HSE06 (on a learned potential's structures, which DFT didn't relax again where its forces were small, with any size correction from that potential's own relaxations, and in HSE06's lattice) run on V3(BO3)2 (space group Pnnm), ion: Li, by: interstitial, directions: 1 finished: lithium interstitial migration energy along the most favorable pathway (HSE06) = 1.29 eV
a search for hops corrected in HSE06 (with a learned potential, which alone relaxed some or all structures) run on Ca3Sc4O9 (space group C2/m), ion: Li, by: interstitial, directions: 1 finished: lithium interstitial migration energy along the most favorable pathway (HSE06) = 1.98 eV
a search for hops corrected in HSE06 (with a learned potential, which alone relaxed some or all structures) run on GdSiBO5 (space group P2_1/c), ion: Li, by: interstitial, directions: 1 finished: lithium interstitial migration energy along the most favorable pathway (HSE06) = 2.78 eV